1. Ge DB with Ge_2O backbonding near the Al<sub>2</sub>O<sub>3</sub>/Ge(001) interface, 0.9 Å into the Ge from interface 1, the upper (001) face of Ge against Al2O3, total charge +1, reaction: Ge-H + H in a bond of the channel → bare Ge + H2: DFT-r2SCAN (remark: one path at one site in one model; not checked against measurements) IS energy vs. isolated DB⁰ + H<sub>2</sub>(g) + h⁺ at the Ge VBM 0.79 eV, TS energy vs. isolated DB⁰ + H<sub>2</sub>(g) + h⁺ at the Ge VBM 1.69 eV